Simulation summary

We ran r²SCAN+rVV10 on ZrCl4 on unpassivated, bare Ru(10-10) (coverage 1.09 per nm², intact) and found that its shortest Zr_ads–Ru_surf bond distance is 2.57 Å, its shortest Cl_ads–Ru_surf bond distance is 2.42 Å and its largest Δr(Zr–Cl) upon adsorption is 0.230 Å.